DFT results

formula, symmetry, functional, formation energy [eV/atom]
InAl4Bi2Sb3, "R3m, rhombohedral", HSE06+D3, -0.1
SrHg3Ti4O12, "R-3, rhombohedral", DFT-r2SCAN, -2.4
Sr2Rh4B3, "C2, monoclinic", DFT-r2SCAN, -0.5
Ca2YN2, "R-3m, rhombohedral", r²SCAN+rVV10, -1.4
YGaAlSi, "Cmcm, orthorhombic", DFT-r2SCAN, -0.5
GaPSe4, "P-42c, tetragonal", r²SCAN+rVV10, -0.3
PtIr2OsP4Te4, "P1, triclinic", DFT-HSE06, -0.6
Co2Ti9N2I5, "P-4m2, tetragonal", DFT-r2SCAN, -0.8
Li4C4Bi, P3m1, DFT-r2SCAN, -0.2
W5Ir2B14, "Pmmn, orthorhombic", DFT-r2SCAN, -0.3
SrSn2As2, R-3m, DFT-r2SCAN, -0.6
Nb5TcNi2B6, "Cm, monoclinic", DFT-r2SCAN, -0.7